Computed values

The etch step (*O)SiF3 + HF(g) + NH3(g) → *OH + NH3(g) + SiF4(g) (HF breaking the last Si-O back bond, with NH3 as the proton's relay; once the site has reacted with 2 HF) on amorphous SiO2 with 4.1 OH per nm² (at a site where one Si atom starts bonded to F at 1.56, F at 1.57, F at 1.57, O at 1.60 Å, 1.45 nm² cell) was studied in RPBE//r2SCAN+rVV10 (remark: r2SCAN+rVV10 missed its lab check on barriers; one patch of a glass that a learned potential made; one site of one small amorphous model; the surface is metastable, as it has a lower form), where its barrier height measured from the adsorbed state equals 0.41 eV and its apparent activation barrier relative to the separated reactants equals -0.23 eV.